DFT (r2SCAN) run on Fe6TaTi (P-6m2) finished: magnetic moment = 1.5 Bohr magnetons per atom
DFT (r2SCAN) run on MoScO2 (P-1) finished: magnetic moment = 0.0 Bohr magnetons per atom
r²SCAN+U run on MnOF (Pmn21) finished: magnetic moment = 1.3 Bohr magnetons per atom
DFT (r2SCAN) run on safflorite (cobalt diarsenide) (Pnnm) finished: magnetic moment = 0.0 Bohr magnetons per atom
DFT (r2SCAN) run on Mo4AlN5 (P21212) finished: magnetic moment = 0.0 Bohr magnetons per atom
DFT (r2SCAN) run on Zn2La2BN3 (Imm2) finished: magnetic moment = 0.0 Bohr magnetons per atom
r²SCAN+rVV10 run on Sc2Zn2S5 (I4/mmm) finished: magnetic moment = 0.0 Bohr magnetons per atom
DFT (r2SCAN) run on Mn4Li3N4 (I-42m) finished: magnetic moment = 0.1 Bohr magnetons per atom
DFT (r2SCAN) run on TiGeNOF9 (P212121) finished: magnetic moment = 0.0 Bohr magnetons per atom
r²SCAN+rVV10 run on Pt2ScInTe5 (R-3m) finished: magnetic moment = 0.0 Bohr magnetons per atom
r²SCAN+U run on V3Mg4O7 (I4/mmm) finished: magnetic moment = 0.0 Bohr magnetons per atom
DFT (r2SCAN) run on WNbGaO6 (Pbcn) finished: magnetic moment = 0.0 Bohr magnetons per atom
r²SCAN+U run on VInO3 (P-1) finished: magnetic moment = 0.0 Bohr magnetons per atom
DFT (r2SCAN) run on Pd4Fe12N3 (P4/mmm) finished: magnetic moment = 1.9 Bohr magnetons per atom
DFT (r2SCAN) run on Ti2In3N5 (P3) finished: magnetic moment = 0.0 Bohr magnetons per atom
r²SCAN+rVV10 run on MgCdSe2 (Pna21) finished: magnetic moment = 0.0 Bohr magnetons per atom